With rev-vdW-DF2, we obtain for atomic P on the Si/Ti-terminated C54-TiSi2(131) surface (with a < b < c, P at 1.4 atoms/nm², most stable configuration) a lowest of three vibrational eigenfrequencies with only the P atom free to move of 139 cm^-1, a ν_mid(P) (middle of 3 modes, fixed host) of 205 cm^-1 and a highest of the three vibrational frequencies of P (host atoms fixed) of 296 cm^-1.
With rev-vdW-DF2, we obtain for an interstitial P atom beneath the Pd(100) surface (P coverage of 1.6 atoms/nm², most favorable site 2.15 to 4.3 Å beneath the surface) a lowest of three vibrational eigenfrequencies with only the P atom free to move of 392 cm^-1, a ν_mid(P) (middle of 3 modes, fixed host) of 414 cm^-1 and a highest of the three vibrational frequencies of P (host atoms fixed) of 414 cm^-1.
Calculations on subsurface interstitial P under the ferromagnetic Ni(100) surface (P coverage of 1.8 atoms/nm², most favorable site 2.15 to 4.3 Å beneath the surface) with rev-vdW-DF2 yield a lowest of three vibrational eigenfrequencies with only the P atom free to move of 411 cm^-1, a ν_mid(P) (middle of 3 modes, fixed host) of 443 cm^-1 and a highest of the three vibrational frequencies of P (host atoms fixed) of 454 cm^-1.